Calculated properties

| formula | case | functional | remark | average Sc bond length [angstrom] | smallest nearest-neighbor distance around Sc [angstrom] | Sc effective coordination number | maximum Sc displacement from the ideal position [angstrom] | maximum O displacement from the ideal position [angstrom] |
|---|---|---|---|---|---|---|---|---|
| (La, Sc) co-substituted perovskite CaTiO3 (1 La on Ca sites and 1 Sc on Ti sites per 8 formula units) | one SQS supercell relaxed to zero stress, P1 symmetry | r2SCAN+rVV10 | not checked against measurements | 2.063 | 2.049 | 6 | 0.02 | 0.52 |